Simulation summary

HSE06@PBE predicts that InGa₃Se₂S₂ (space group P3m1) has a calculated energy gap of 1.70 eV.

rev-vdW-DF2 predicts that TiSeTe (space group P6̄m2) has a lattice constant a of 3.582 Å, a cell length c of 13.17 Å, a volumetric mass density of 5.772 g/cm³, an average nearest-neighbor distance ⟨dNN⟩ of 2.686 Å, a minimum first-shell coordination distance d_min of Ti of 2.605 Å and a longest Ti–neighbour distance in the first coordination sphere of 2.766 Å. In experiments on TiSeTe (CdI2 type, P-3m1), the density is 5.79 g/cm³ (X-ray diffraction).

WC predicts that AgAu2In (space group F-43m) has an average DOS within approximately ±0.2 eV of the Fermi level of 0.271 states/eV per atom and a mean Fermi speed of 13.17 10⁵ m/s.

PET-OMat-S (machine-learned potential) gives BiMnO₃ (space group R3m) ((112̄0) in-plane biaxial strain of -3%, no out-of-plane cell relaxation) a strain-induced change in total energy of 16.19 meV per atom and an average of the two in-plane principal stresses (tension taken as positive) of -7.000 GPa.

PBEsol gives In₂GaPAs₂ (space group Cm) (uniaxial strain ∥ [001]: +1%) a lattice constant a of 18.01 Å, a b lattice parameter of 4.154 Å, a cell length c of 8.399 Å, a volumetric mass density of 5.221 g/cm³, an average nearest-neighbor distance ⟨dNN⟩ of 2.483 Å and a minimum first-shell coordination distance d_min of As of 2.472 Å.

MACE-MPA-0 (machine-learned potential) gives InGaP₂ (space group P3m1) a mean atomic volume of 23.9 Å3/atom.

LDA predicts that SrCaRu₂O₆ (space group I4̄2m) (uniaxial strain ∥ [100]: +1%) has an average DOS within approximately ±0.2 eV of the Fermi level of 0.823 states/eV per atom, a strain-induced change in total energy of 0.326 meV per atom and a uniaxial stress (+ tensile, − compressive) of 1.332 GPa.

revPBE gives cubic ZrO₂ an electron band mass of 0.83 mₑ.

r2SCAN predicts that Li₄Nb₃Mn₃Te₂O₁₆ (space group Cm) ([010] axis strained by +2.4%, remaining dimensions unchanged) (remark: not the ground state) has a net magnetic moment μ of 0.50 μB per atom.

PBE gives HfZr₂SiO₈ (space group I4̄) (+3% [001]/[100] shear strain) an average nearest-neighbor distance ⟨dNN⟩ of 1.892 Å, a minimum first-shell coordination distance d_min of Hf of 2.017 Å and a longest Hf–neighbour distance in the first coordination sphere of 2.039 Å.

PBEsol gives AlN (space group P6̄m2) (remark: doubtful) a formation energy from the elements of -0.69 eV/atom. Measurements on AlN (hexagonal, P63mc) find a formation enthalpy of -318 kJ/mol (298 K).

PBEsol predicts that LiCd₅O₃F₅ (space group R3m) has an electron band mass of 0.25 mₑ.

rSCAN predicts that BaSrTi₂O₆ (space group Fm3̄m) has a calculated energy gap of 2.18 eV. As measured, Ba0.5Sr0.5TiO3 (alloy, Pm-3m) has an optical gap of 3.05 eV (film, spin-coated at 5500 rpm on Si(100), annealed 850 C, reflectance Tauc plot).

LDA predicts that PbSiC2 (space group P3m1) (-1.5% biaxial strain in the (10-10) plane) has a mean atomic volume of 13.4 Å3/atom.

RPBE predicts that a sheet of VSn3S8 (+1.5% biaxial strain in its plane) (remark: doubtful: the cells may be in different spin or electronic states, so their differences needn't come from the stated change) has an average DOS within approximately ±0.2 eV of the Fermi level of 0.320 states/eV per atom, a spin polarization ratio near the Fermi energy of 97.45 % and a largest single-site spin moment (m_max) of 0.877 μ_B.

rigid-ion Morse (force field) predicts that SrBaZr₂O₆ (space group I4̄2m) has a shear modulus (VRH average) of 97.78 GPa, a Young's modulus E in the Hill approximation of 243.2 GPa, an elastic constant C11 of 252.7 GPa, an elastic constant C12 of 99.58 GPa, an elastic constant C13 of 87.89 GPa and an elastic constant C33 of 387.5 GPa.

PBE predicts that Ni4Ti4Ge7 (space group I4/mmm) has a mean atomic volume of 14.3 Å3/atom.

r2SCAN gives MgS (space group Fm3̄m) (keeping the MgSe lattice) a Voigt-Reuss-Hill Poisson ratio ν_VRH of 0.178, a speed of sound (longitudinal, polycrystalline) of 6.105 km s⁻¹, a polycrystalline transverse sound velocity of 3.819 km s⁻¹ and a ΘD (elastic) of 458.4 K.

PBEsol predicts that GeSb2Se4 (space group R-3m) (+0.75% biaxial strain in the (0001) plane) has a mean atomic volume of 23.5 Å3/atom.

PBEsol+D3 predicts that Cd₄TeSe₃ (space group P4̄3m) (keeping the Hg₄TeSe₃ lattice) has a shear modulus (VRH average) of 11.95 GPa, a Young's modulus E in the Hill approximation of 33.20 GPa, an elastic constant C11 of 60.40 GPa, an elastic constant C12 of 45.08 GPa and an elastic constant C44 of 16.08 GPa.

PBEsol predicts that Mn₂TeSe (space group P3m1) has a largest single-site spin moment (m_max) of 4.337 μ_B.

PBE+D3(BJ) gives K₂PbCuCl₆ (space group Fm3̄m) (P = 1.5 GPa) (remark: doubtful) an average DOS within approximately ±0.2 eV of the Fermi level of 0.161 states/eV per atom.

PBE+D3 predicts that SnS2 (space group P63/mmc) has a formation energy from the elements of -0.21 eV/atom. As measured, SnS2 (P-3m1) has a formation enthalpy of -167.4 kJ/mol (298 K).

HSE06@PBE predicts that K₅AgS₃ (space group P6̄2m) ((0001) in-plane biaxial strain of +3%, no out-of-plane cell relaxation) has a calculated energy gap of 2.02 eV.